DFT results

A Zn atom (bonded to 4 O; 2.93 Å from the defect) at interstitial H (charge +1; as a hydroxyl; nearest metals Ga at 2.4 Å, Zn at 2.5 Å, Zn at 2.8 Å, Zn at 2.9 Å and Zn at 2.9 Å) in amorphous In-Ga-Zn oxide (In:Ga:Zn = 1:3:2) was studied in r2SCAN (remark: such values missed their lab check; a learned potential made the glass), where its ⁶⁷Zn quadrupole coupling C_Q (eQV_zz/h) equals -17.9 MHz and its asymmetry ηQ of the quadrupole coupling tensor equals 0.87. Within RPBE, B substituting for Si at the coincidence interface of C54 TiSi2(001) with Si-terminated 3C-SiC(111) (solute coverage of one atom per 0.59 nm², surface unit cells matched 3:7, relative rotation 10.7°, 1.6% and 1% strain on SiC, a < b < c setting) (remark: not checked against measurements; an idealized interface, with no sites tried inside the SiC) is found to have a lowest segregation energy, referenced to a substitutional site in bulk TiSi2 (negative values favour segregation) of -0.93 eV. Within LAK on r2SCAN geometries, an In atom (bonded to 5 O; 3.80 Å from the defect) at an O vacancy holding one H (charge -1; as H on metal; the missing O was bonded to 2 In and 2 Zn; nearest metals Zn at 1.9 Å, In at 2.1 Å, In at 2.1 Å, Zn at 2.5 Å and In at 3.2 Å) in amorphous oxide with a metal composition of In:Ga:Zn = 5:1:6 (remark: such values missed their lab check, which had only other elements; a learned potential made the glass; it may ionize in a larger cell; metals trap two of the electrons, and in HSE06 such forms are almost never as stable as charge +1) is found to have a ¹¹⁵In C_Q of -300 MHz. Within rev-vdW-DF2, NO adsorbed on Ir(111) with an O precoverage of 9.7 nm⁻² (A = 1.03 nm²) (remark: the layer rearranges into a higher form than its reference, and a lower one may exist; the search may have missed a lower arrangement of the layer) is found to have a net Bader charge of the adsorbate of -0.11 e, a work function change upon adsorption, ΔΦ of -0.32 eV and a highest adsorbate normal-mode frequency (harmonic approximation) of 1857 cm^-1. bilayer α-In2Se3 with AbBcA BaCcB stacking (tetrahedral sides facing away from each other) (notation starts at the bottom, capitals mark anions, subject to a perpendicular field D/ε0, positive when directed upward, structure kept fixed, step is the potential change from the lower vacuum to the upper, net of the bare applied-field drop) was studied in LDA (remark: not checked against measurements), where its step in electrostatic potential at an applied E-field of -2 V nm⁻¹ equals -3396.6 mV, its step in electrostatic potential at an applied E-field of -1 V nm⁻¹ equals -1677.6 mV, its step in electrostatic potential at an applied E-field of -0.4 V nm⁻¹ equals -646.5 mV, its step in electrostatic potential at an applied E-field of 0 V nm⁻¹ equals 40.9 mV, its step in electrostatic potential at an applied E-field of 0.4 V nm⁻¹ equals 728.2 mV and its step in electrostatic potential at an applied E-field of 1 V nm⁻¹ equals 1759.2 mV. Within HSE06-D3(BJ)//r2SCAN+rVV10, pyridine adsorbed on amorphous HfO2 with 6.7 OH per nm² (1.19 nm² cell) (remark: not checked against measurements; one patch of a glass that a learned potential made) is found to have an energy change on adsorption of the intact molecule (negative if bound) of -1.48 eV. Within LDA, barium-doped HfO2 in the polar Pca2_1 phase, Ba on 3.12% of cation sites with compensating V_O on 1.56% of O sites (Hf31BaO63 SQS (one configuration), (001) film strained biaxially by -3%, collective polarization reversal, o-t-o path) (remark: the same calculation in r2SCAN+rVV10 missed its lab check; real films switch at far lower fields) is found to have a theoretical intrinsic coercivity from the steepest slope of the polarization-reversal path, forward of 18.3 MV/cm and an intrinsic coercive field from max. dE/dP along the path, backward switching of 9.6 MV/cm. Within ωB97M-V//PBE0-D3(BJ), the gas-phase reaction Mo(CF3)Cl5 → MoCl5 + CF3 is found to have a BDE_298 of 26.6 kJ mol⁻¹, a Gibbs free energy of reaction at 298 K and 1 bar of -29 kJ mol⁻¹, a Gibbs free energy of reaction at 500 K and 1 bar of -66 kJ mol⁻¹ and a Gibbs free energy of reaction at 700 K and 1 bar of -103 kJ mol⁻¹. The γ-line for a rigid shift of 1/6[11-2] on the (111) plane of Ag [Fm-3m] (2% in-plane biaxial tension (strain)) was studied in PBEsol on r2SCAN geometries (remark: not checked against measurements), where its unstable SFE with out-of-plane relaxation only equals 141 mJ/m² and its generalized stacking fault energy (GSFE) at the end of the slip path, relaxed only normal to the fault plane equals 27.9 mJ/m². Within r2SCAN, the shifted antiphase boundary on (110) in BeSe [F-43m] (after sliding sideways from the ideal structure) is found to have an excess volume per unit fault area, ΔV/A of 0.252 angstrom. An O atom (bonded to 1 In and 2 Ga; 3.82 Å from the defect) at an O vacancy (charge +2; the missing O was bonded to 2 Ga and 1 Zn; nearest metals Zn at 1.7 Å, Ga at 2.6 Å, Ga at 2.8 Å, Ga at 3.6 Å and Ga at 3.7 Å) in low-density non-crystalline InGaZnO4 (mass density 5.24 g/cm³) was studied in HSE06 on r2SCAN geometries (remark: such values missed their lab check; a learned potential made the glass; includes a lasting rearrangement of the glass), where its C_Q (e²qQ/h) of ¹⁷O equals 4.61 MHz. wurtzite Al0.67Sc0.33N alloyed with Ga at 16.7% of the cation sites (-3% biaxially strained (0001) film, disorder represented by a single Al24Sc16Ga8N48 SQS, concerted polarization flip through the flat-layered hexagonal structure) was studied in PBEsol (remark: not checked against measurements), where its switching barrier Eb equals 455.6 meV per formula unit and its ΔE(reversed − initial), same dopant site occupancy equals 1.1 meV per formula unit. An ordered monolayer of the thiol C8H18S (R-SH → RS* + ½ H2, R = octyl) on bare Cu(100) substrate (coverage 5.26 molecules nm⁻², 2 per surface cell) was studied in r2SCAN+rVV10 on rev-vdW-DF2 geometries (remark: not checked against measurements; without the metal adatoms that real thiolates bind), where its monolayer formation energy per molecule from the uncoated substrate and the vapor (negative values favorable) equals -2.28 eV. An In atom (bonded to 6 O; 3.47 Å from the defect) at an O vacancy (charge 0; the missing O was bonded to 1 In, 1 Ga and 1 Zn; nearest metals Ga at 1.4 Å, In at 1.8 Å, Zn at 2.5 Å, In at 3.5 Å and In at 3.5 Å) in amorphous oxide with a metal composition of In:Ga:Zn = 1:1:4 was studied in r2SCAN (remark: not checked against measurements; a learned potential made the glass; with the core hole its sign may differ), where its initial-state ΔBE(In 1s) vs. the In mean in the defect-free film equals -0.20 eV and its initial-state indium 1s core-electron binding energy minus that of the same atom without the defect equals -0.10 eV. gaseous Sn(allyl)Me3 (name: (allyl)trimethyltin) was studied in PBE0-D3(BJ)//ωB97X-D3(BJ) (remark: not checked against measurements; the ion is at best metastable), where its adiabatic electron affinity EA_ad equals -0.39 eV and its anion VDE equals 0.79 eV. Within RPBE//rev-vdW-DF2, the reaction Al(CH3CH(CH3)O)(C2H5)2* → Al(C2H5)2* + CH3CH(CH3)O* on Al-terminated γ-TiAl(110) (remark: a reactant or product has no intact minimum) is found to have an intrinsic activation energy of the surface step, from the adsorbed reactant of 0.78 eV and an apparent activation barrier, referenced to the gas-phase reactant of 0.17 eV. Tetrakis(dimethylamido)molybdenum adsorbed on a full inhibitor layer of acetylacetone (enol) (bound by Hacac + OH* → C5H7O2* + H2O; 3.6 per nm²), less one molecule per cell, on a-Al2O3 (7.2 OH/nm²) (supercell area of 1.11 nm²) was studied in transition-state theory on HSE06-D3(BJ)//r2SCAN+rVV10 (remark: not checked against measurements; one patch of a glass that a learned potential made; the slab has a lower form; with estimated vibrations), where its Arrhenius activation energy for molecular desorption (250 °C) equals 0.68 eV, its 150 °C rate constant for desorption as the intact molecule, as log10(k/s⁻¹) equals 10.6 and its 250 °C rate constant for desorption as the intact molecule, as log10(k/s⁻¹) equals 12.1. C substituting for N (CN) in w-AlN (total spin moment of 0 μB in the +5 charge state and 1 μB in the +4 charge state, with a metastable structure in the +4 charge state) was studied in DD-r2SCAN (remark: it has rearranged away from the named sites; an unsure charge correction; such barriers missed their lab check, and real ones can be far lower), where its classical activation energy for hole capture at charge +4, from the CC diagram equals 0.02 eV and its nonradiative hole capture barrier in the Marcus approximation, charge state +4 before capture equals 0.02 eV. The reaction SiHCl3(g) → SiCl3* + H* (dissociative adsorption) at two neighbouring rebonded atoms at a step's foot (bare Si and bare Si) on otherwise H-covered Si(001)-2×1 with rebonded SB steps (4.73 nm² cell) was studied in transition-state theory on rev-vdW-DF2//r2SCAN+rVV10 (remark: r2SCAN+rVV10 missed its lab check on barriers), where its log rate (base 10, s⁻¹ per free site) with the gas at 1 Torr as the initial state, at 600 °C equals 4.3, its log rate (base 10, s⁻¹ per free site) with the gas at 1 Torr as the initial state, at 800 °C equals 3.9 and its log rate (base 10, s⁻¹ per free site) with the gas at 1 Torr as the initial state, at 1000 °C equals 3.7. A surface N atom (bonded to 2 Si, and to Hf of the adsorbate; 0.3 Å below the adsorbate-free surface's top heavy atom) beside the adsorbed product of the step Hf(NEtMe)4 → Hf(NEtMe)3* + NEtMe* on bare β-Si3N4 (0001) surface (adsorption density 0.67 nm⁻²) was studied in r2SCAN on r2SCAN+rVV10 geometries (remark: the surface is metastable, as it has a lower form; the product may have lower forms), where its initial-state Bader charge of N (no core hole) equals -2.03 e and its final-state partial charge on N from Bader analysis, including the charge of the core hole equals -1.58 e. A Si atom (bonded to 2 H and 2 N) of intact adsorbed SiH2(NHtBu)2 on Si-terminated bare CoSi2(111) surface (outermost trilayer Si-Co-Si) (adsorption density 0.91 nm⁻²) was studied in PBEsol ΔSCF on r2SCAN+rVV10 geometries (remark: its lab check passed, but had no case like this; at best metastable, as a reacted form is lower), where its Si 2p3/2 BE (vs. EF, one-point calibration to experiment) equals 101.01 eV and its ΔEB(Si 2p3/2) relative to the substrate line equals 1.43 eV. Within r2SCAN, Co substituting for B (CoB) in cubic BAs [F-43m] (minimum-energy configuration at every charge state) (remark: not checked against measurements) is found to have a (−/0) acceptor level above the valence band of 0.35 eV, a pressure coefficient of the energy separation from the VBM up to the (0/-1) level of 7 meV/GPa and a shift per unit pressure of the (0/-1) trap depth measured from the conduction band edge, EC − ET of -14 meV/GPa. An O atom (bonded to 2 In and 2 Ga; 3.23 Å from the defect) at interstitial H (charge -1; as H on metal; nearest metals In at 1.8 Å, In at 2.0 Å, Ga at 2.8 Å, In at 3.0 Å and In at 3.6 Å) in amorphous In-Ga oxide (In:Ga = 1:2) was studied in r2SCAN (remark: such values missed their lab check; a learned potential made the glass; usually not the lowest form at this charge; includes a lasting rearrangement of the glass), where its C_Q (e²qQ/h) of ¹⁷O equals 2.88 MHz and its asymmetry ηQ of the quadrupole coupling tensor equals 0.50. The reaction P-O + H2O → P-OH + H-O of one molecule with one P-O bond in borophosphosilicate glass with three B and two P to 14 Si (modelled as Si28B6P4O75) (at one 1.58 Å bond picked for a low transition state, with the attacked P bonded to 4 O, and the leaving O to 1 P and 1 Si at an angle of 131° to the bond) was studied in PBE0-D3(BJ) on r2SCAN+rVV10 geometries (remark: barely checked against measurements; the glass is a bond-switching model; other bonds change too; probably about 0.2 eV too low, to judge by coupled cluster on molecules; the highest of 3 saddles; the H passes by way of another atom; a higher saddle may lie on the way), where its TS energy (relative to the isolated molecule and bare glass) equals 0.78 eV.